Pb₂LiRbCl₆ in R3, rhombohedral / r2SCAN+rVV10 / rubidium electric field gradient (V_zz) 3.42 ×10²¹ V/m² / EFG asymmetry parameter η at the Rb site 0.00 / magnitude of C_Q(Rb) 11.0 MHz / Rb NQR frequency ν_NQR (highest line) 5.52 MHz / lithium electric field gradient (V_zz) 0.00 ×10²¹ V/m²
W₂Ti in P3̄m1, trigonal / r2SCAN / magnetization M 0.00 μB per atom